Simulation summary

With DFT (PBEsol), we obtain for thortveitite-type In₂Si₂O₇ (remark: doubtful) a m_h* (harmonic average over directions) of 1.988 m0.

With non-SCC DFTB+LJ (tight binding), we obtain for C₃₀H₁₈ (space group C2/c) (P = 2 GPa) a m_h* (harmonic average over directions) of 9.108 m0.

Calculations on AgYTe₂ (space group I4̄2d) with r2SCAN meta-GGA (remark: doubtful) yield a m_h* (harmonic average over directions) of 1.366 m0.

Calculations on C₈H₂₀Cu₂I₂N₄S₄ (space group P1̄) with r²SCAN+D3(BJ) (remark: doubtful) yield a m_h* (harmonic average over directions) of 5.532 m0.

Calculations on RbTlAu₂I₄ (space group I222) with r2SCAN meta-GGA yield a m_h* (harmonic average over directions) of 1.859 m0.

Calculations on Ag₂Al₂SeS₃ (space group C2) with DFT (PBEsol) yield a m_h* (harmonic average over directions) of 0.555 m0, a Voigt–Reuss–Hill shear modulus of 19.73 GPa, an aggregate Young's modulus Y (VRH) of 54.13 GPa, a Voigt-Reuss-Hill Poisson ratio ν_VRH of 0.372 and a v_L (polycrystal) of 4.742 km s⁻¹.

With TASK, we obtain for HgSe (space group P3₂21) (+1.6% uniaxial strain parallel to [11̄00]) a m_h* (harmonic average over directions) of 1.306 m0. In experiments on unstrained HgSe (zinc blende, F-43m), the hole mass is 0.78 m_e (single value).

Calculations on ZnAl₂S₄ (space group P3̄m1) with rev-vdW-DF2 yield a m_h* (harmonic average over directions) of 0.548 m0.

Calculations on AuAlGeSe₄ (space group I4̄) with mBEEF yield a m_h* (harmonic average over directions) of 1.448 m0.

Calculations on Na2CdBr4 (space group Cmmm) with mTASK (remark: doubtful) yield a m_h* (harmonic average over directions) of 3.204 m0.

With r2SCAN meta-GGA, we obtain for RbNbCl₆ (space group C2/m) (fixed RbVCl₆ cell) (remark: doubtful) a m_h* (harmonic average over directions) of 1.438 m0.

Calculations on AlVO₄ (space group I4₁/amd) with DFT (PBEsol) yield a m_h* (harmonic average over directions) of 1.398 m0, a Voigt–Reuss–Hill shear modulus of 50.61 GPa, an aggregate Young's modulus Y (VRH) of 139.8 GPa, a median optical transition energy of 5.639 eV and a Voigt-Reuss-Hill Poisson ratio ν_VRH of 0.381.

With HSE06 hybrid DFT, we obtain for CaAl2S4 (space group I422) (-1.6% uniaxial strain along [100]) (remark: doubtful) a m_h* (harmonic average over directions) of 1.023 m0.

With TASK, we obtain for Ne (space group Im3̄m) (+3% biaxial strain in (001), no Poisson relaxation) (remark: doubtful) a m_h* (harmonic average over directions) of 7.776 m0.

Calculations on Mg₂Hg₃ZnS₆ (space group P3m1) (P = 0.5 GPa) with DFT (PBEsol) yield a m_h* (harmonic average over directions) of 0.271 m0.

With HSE06+D3, we obtain for C₅FeO₅ (space group C2/c) (P = 1 GPa) (remark: doubtful) a m_h* (harmonic average over directions) of 5.731 m0.

Calculations on NaTaF₆ (space group P4₂/mcm) with r2SCAN meta-GGA yield a m_h* (harmonic average over directions) of 4.543 m0, a Voigt–Reuss–Hill shear modulus of 6.03 GPa, an aggregate Young's modulus Y (VRH) of 17.01 GPa, a c11 of 56.08 GPa and a c12 of 23.65 GPa.

With OFR2, we obtain for In₂Ga₄Te₅Se (space group Cm) a m_h* (harmonic average over directions) of 0.387 m0.

With r2SCAN meta-GGA, we obtain for Li6TaBiO8 (space group Fmm2) (remark: doubtful) a m_h* (harmonic average over directions) of 2.641 m0.

With r²SCAN+D3(BJ), we obtain for GeH₃Cl (space group Cmc2₁) (ε_biax = +1% in the (001) plane) (remark: doubtful) a m_h* (harmonic average over directions) of 1.428 m0.

Calculations on Sc₂S₃ (space group Fddd) (ε_biax = +1.2% in the (001) plane) with r2SCAN meta-GGA yield a m_h* (harmonic average over directions) of 0.456 m0, a strain energy of 2.440 meV atom⁻¹ and an average in-plane normal stress (+ tensile, − compressive) of 1.498 GPa.

Calculations on C₁₀H₄F₂O₂S (space group Pnma) (P = 3 GPa) with DFT-LDA yield a m_h* (harmonic average over directions) of 5.028 m0.

With DFT-LDA, we obtain for MgGa2HfO6 (space group R3) (remark: doubtful) a m_h* (harmonic average over directions) of 2.123 m0.

Calculations on MgBeSi₂As₄ (space group I4̄) (-3% biaxial strain in (001), no Poisson relaxation) with DFT-LDA yield a m_h* (harmonic average over directions) of 0.251 m0, a strain energy of 20.88 meV atom⁻¹ and an average in-plane normal stress (+ tensile, − compressive) of -5.678 GPa.

With r²SCAN+D3(BJ)-ATM, we obtain for C₆H₁₁AuCl₂S₃ (space group P2₁2₁2₁) (+2% uniaxial strain parallel to [001]) a m_h* (harmonic average over directions) of 4.973 m0.

Calculations on C₃₀H₃₆Br₂N₂O₄ (space group P1̄) (P = 1 GPa) with vdW-DF2 (remark: doubtful) yield a m_h* (harmonic average over directions) of 2.299 m0.

Calculations on SrLaAgS2Se (space group Cmcm) with AM05 yield a m_h* (harmonic average over directions) of 0.681 m0.

With r2SCAN meta-GGA, we obtain for CsBaP (space group F4̄3m) a m_h* (harmonic average over directions) of 1.072 m0 and a median optical transition energy of 3.519 eV.

With rev-vdW-DF2, we obtain for SnH₈ (space group I4̄m2) (P = 1 GPa) (remark: doubtful) a m_h* (harmonic average over directions) of 1.824 m0.

Calculations on SiO₂ (space group P6₃22) (-2% uniaxial strain parallel to [11̄00]) with TM (remark: doubtful) yield a m_h* (harmonic average over directions) of 1.667 m0.

Calculations on BaAg₂SiS₃Se (space group P2₁) with r2SCAN meta-GGA yield a m_h* (harmonic average over directions) of 0.515 m0 and a relative energy vs. Cm ordering of 0.052 meV atom⁻¹.

With DFT (PBEsol), we obtain for Ta₂CoIrSi₂ (space group P4̄m2) a m_h* (harmonic average over directions) of 0.518 m0.